Calculated properties

According to MACE-MPA-0 (machine-learned potential), a sheet of Sc2SeTe2 (+2.4% uniaxial strain in its plane, at right angles to a shortest lattice vector, other dimensions held) has an energy relative to the unstrained cell of 3.429 meV/atom and a uniaxial stress, positive in tension of 1.561 N/m. According to DFT (PBEsol), Cu3Au-type PdCu$_{3}$ has a lowest optical phonon at the zone centre (negative if imaginary) of 152.3 cm⁻¹.